Calculated properties

Crystal & Symmetry & Method & Voigt–Reuss–Hill shear modulus [GPa] & Isotropic Young's modulus in the Voigt–Reuss–Hill (VRH) scheme [GPa] & Energy of mixing ΔE_mix (reference states: HgSe and CdSe, both in space group F-43m) [meV/atom] & ν_H & Polycrystalline longitudinal sound velocity [km s⁻¹] & Transverse sound velocity v_t of the polycrystalline aggregate [km s⁻¹] \\
\hline
cubic cadmium mercury selenide (CdHg3Se4) & P-43m & PET-OMat-S (machine-learned potential) & 14.62 & 39.24 & 4.124 & 0.342 & 2.952 & 1.447 \\